Calculated properties

r²SCAN predicts that CaAuSb (space group P63mc, #186) has a lowest optical-branch frequency at the BZ center (negative for an imaginary mode) of 46.13 cm^-1.
HSE06 gives CsLiPdF6 (space group P312) a lowest optical-branch frequency at the BZ center (negative for an imaginary mode) of 45.53 cm^-1.
PET-MAD-S 1.6 (machine-learned potential) gives NaRbKAs (space group F-43m, #216) a lowest optical-branch frequency at the BZ center (negative for an imaginary mode) of -47.78 cm^-1.
WC predicts that YZn2Al2 (space group I4/mmm, #139) has a lowest optical-branch frequency at the BZ center (negative for an imaginary mode) of 101.8 cm^-1.
GGA-PBEsol predicts that Sr2PtH4 (space group I4/mmm, #139) ((001)-plane biaxial strain: +1%) has a lowest optical-branch frequency at the BZ center (negative for an imaginary mode) of 83.34 cm^-1.
MACE-MPA-0 (machine-learned potential) gives MgPbZnSe3 (space group P3m1, #156) a lowest optical-branch frequency at the BZ center (negative for an imaginary mode) of 18.10 cm^-1.
r²SCAN gives LuRhF6 (space group R-3, #148) (remark: doubtful: two programs disagree under PBEsol) a lowest optical-branch frequency at the BZ center (negative for an imaginary mode) of 123.0 cm^-1 and a n_e − n_o of 0.043.
r²SCAN gives Sn3GeO8 (space group P-4m2) (+2% biaxial strain in the (110) plane, other dimensions held) a lowest optical-branch frequency at the BZ center (negative for an imaginary mode) of 40.90 cm^-1, an average electronic part of the relative permittivity of 3.955 and an orientationally averaged refractive index in the long-wavelength limit of 1.989.